Computed values

Calculations on an ultrathin sheet of calcium hydride chloride (CaHCl) with DFT-PBEsol yield an electron affinity of 2.62 eV.
With rev-vdW-DF2, we obtain for ordered Bi2Se0.5S0.5 in P-3m1 a density of states within about 0.4 eV of the Fermi level of 0.421 states/eV per atom.